Computed values

Crystal; Space group; System; Functional; Remark; Result
theta-Al2O3; -; F-Ga pair (F_O–Ga_Al), q = 0, S = 1/2, Al site (4 O neighbors, d_avg = 1.77 Å) and O site (3 Al neighbors, d_avg = 1.83 Å), near-Cs symmetry; r²SCAN on HSE06 geometries; this charge is never the stable one; "total spin-up minus spin-down population of the Al atoms 0.06 electrons; total spin-up minus spin-down population of the F atoms 0.12 electrons; total spin-up minus spin-down population of the Ga atoms 0.45 electrons; total spin-up minus spin-down population of the O atoms 0.37 electrons"
wurtzite AlN; -; Ca-vacancy pair (Ca_Al–V_N), q = +1, S = 1/2, approximate Cs symmetry; r²SCAN on HSE06 geometries; -; "total spin-up minus spin-down population of the Al atoms 0.57 electrons; total spin-up minus spin-down population of the Ca atoms 0.16 electrons; total spin-up minus spin-down population of the N atoms 0.27 electrons"
C; Fd-3m; Al on C's site next to B on C's site, charge -1, spin 1/2, about C3v symmetry; DD-PBE0 on HSE06 geometries; -; "total spin-up minus spin-down population of the Al atoms 0.17 electrons; total spin-up minus spin-down population of the B atoms 0.45 electrons; total spin-up minus spin-down population of the C atoms 0.38 electrons"
monoclinic ZrO2; P2_1/c; Al-vacancy pair (Al_Zr–V_O), 0 charge state, spin-1/2, at the O site with 3 Zr neighbors at an average distance of 2.09 Å, near-C1 symmetry; hybrid DFT (HSE06); -; "total spin-up minus spin-down population of the Al atoms 0.05 electrons; total spin-up minus spin-down population of the O atoms 0.31 electrons; total spin-up minus spin-down population of the Zr atoms 0.64 electrons"
ZrHfO4; Pc; Al-Al pair (Al_Zr–Al_Zr), ferroelectric orthorhombic phase with alternating (001) planes of Hf and Zr, q = -1, S = 1/2, near-C1 symmetry; DD-PBE0 on HSE06 geometries; this charge is never the stable one; "total spin-up minus spin-down population of the Al atoms -0.01 electrons; total spin-up minus spin-down population of the Hf atoms -0.01 electrons; total spin-up minus spin-down population of the O atoms 1.02 electrons; total spin-up minus spin-down population of the Zr atoms 0.00 electrons"
4H-SiC; P6_3mc; Al-Si pair (Al_Si–Si_C), 4H, Q = 0, total spin S = 1/2, k-site C and k-site Si, approximate C_3v site symmetry; r²SCAN on HSE06 geometries; -; "total spin-up minus spin-down population of the Al atoms 0.12 electrons; total spin-up minus spin-down population of the C atoms 0.36 electrons; total spin-up minus spin-down population of the Si atoms 0.53 electrons"
rutile (TiO2); -; Al-F pair (Al_Ti–F_O), charge state -1, total spin 1/2, approximate point group C1; DD-PBE0 on HSE06 geometries; -; "total spin-up minus spin-down population of the Al atoms 0.00 electrons; total spin-up minus spin-down population of the F atoms 0.00 electrons; total spin-up minus spin-down population of the O atoms 0.03 electrons; total spin-up minus spin-down population of the Ti atoms 0.97 electrons"
monoclinic HfO2; P21/c; Al on Hf's site next to Sn on Hf's site, charge 0, spin 1/2, about C1 symmetry; r²SCAN on HSE06 geometries; a lower, rearranged state exists; "total spin-up minus spin-down population of the Al atoms -0.01 electrons; total spin-up minus spin-down population of the Hf atoms -0.02 electrons; total spin-up minus spin-down population of the O atoms 1.03 electrons; total spin-up minus spin-down population of the Sn atoms -0.01 electrons"
h-BN; P6_3/mmc; substitutional Al impurity at the B site (Al_B), S = 1/2 center of roughly Cs symmetry in charge state -1, lattice constants from experiment; hybrid DFT (HSE06); this charge is never the stable one; "total spin-up minus spin-down population of the Al atoms 0.24 electrons; total spin-up minus spin-down population of the B atoms 0.48 electrons; total spin-up minus spin-down population of the N atoms 0.28 electrons"
beta-Si3N4; P63/m; Al on Si's site next to Ti on Si's site, charge 0, spin 1/2, about C1 symmetry; hybrid DFT (HSE06); -; "total spin-up minus spin-down population of the Al atoms 0.00 electrons; total spin-up minus spin-down population of the N atoms 1.01 electrons; total spin-up minus spin-down population of the Si atoms 0.00 electrons; total spin-up minus spin-down population of the Ti atoms 0.00 electrons"
wurtzite GaN; -; Al-F pair (Al_Ga–F_N), q = +1, S = 1/2, approximate Cs symmetry; hybrid DFT (HSE06); this charge is never the stable one; "total spin-up minus spin-down population of the Al atoms 0.01 electrons; total spin-up minus spin-down population of the F atoms 0.13 electrons; total spin-up minus spin-down population of the Ga atoms 0.52 electrons; total spin-up minus spin-down population of the N atoms 0.34 electrons"
HfSiO4; I4_1/amd; Al-Ti pair (Al_Si–Ti_Hf), charge state +2, total spin 3/2, approximate point group C1; r²SCAN on HSE06 geometries; -; "total spin-up minus spin-down population of the Al atoms -0.01 electrons; total spin-up minus spin-down population of the Hf atoms -0.04 electrons; total spin-up minus spin-down population of the O atoms 3.11 electrons; total spin-up minus spin-down population of the Si atoms -0.02 electrons; total spin-up minus spin-down population of the Ti atoms -0.04 electrons"
alpha-quartz SiO2; -; Al-Li pair (Al_Si–Li_i), charge state -1, total spin 1/2, approximate point group C1; PBEsol on HSE06 geometries; this charge is never the stable one; "total spin-up minus spin-down population of the Al atoms 0.00 electrons; total spin-up minus spin-down population of the Li atoms 0.02 electrons; total spin-up minus spin-down population of the O atoms 0.49 electrons; total spin-up minus spin-down population of the Si atoms 0.50 electrons"